Calculations on yttrium–gadolinium co-doped tetragonal ZrO$_2$ (P42/nmc), on 3.12% and 3.12% of cation sites respectively, with 1.56% of O sites vacant as compensation (0 GPa, Zr$_{30}$YGdO$_{63}$ quasirandom supercell, single configuration) with r2SCAN+rVV10 yield an average effective coordination number of Y of 7.6, a mean bond length of yttrium atoms of 2.309 angstrom, an average effective coordination number of Zr of 6.8, a mean bond length of zirconium atoms of 2.158 angstrom, an average effective coordination number of Gd of 7.9 and a mean bond length of gadolinium atoms of 2.348 angstrom.